{"formula": "BeAs2", "sg": "P21/c, #14", "case": "p-type conduction", "xc": "r²SCAN + spin-orbit coupling", "remark": "The undoped crystal's own electrons and holes change the coefficient by 10 μV/K or more up to 10¹⁸ per cm³ at 900 K, and the second set's often at heavier doping and lower temperature too. Those values hang on the gap, and on giving electrons and holes the same relaxation time. r2SCAN usually makes a gap too narrow. HSE06 gives these bands a gap of 1.40 eV", "thermopower at 600 K for a doping level of 1e+18 cm⁻³ [uV/K]": 570, "thermopower at 600 K for a doping level of 1e+19 cm⁻³ [uV/K]": 372, "thermopower at 600 K for a doping level of 1e+20 cm⁻³ [uV/K]": 182, "thermopower at 600 K for a doping level of 1e+21 cm⁻³ [uV/K]": 54}
{"formula": "SrGeWO6", "sg": "P312, #149", "case": "conduction electrons", "xc": "HSE06 + spin-orbit coupling", "thermopower at 600 K for a doping level of 1e+18 cm⁻³ [uV/K]": -604, "thermopower at 600 K for a doping level of 1e+19 cm⁻³ [uV/K]": -406, "thermopower at 600 K for a doping level of 1e+20 cm⁻³ [uV/K]": -217, "thermopower at 600 K for a doping level of 1e+21 cm⁻³ [uV/K]": -65}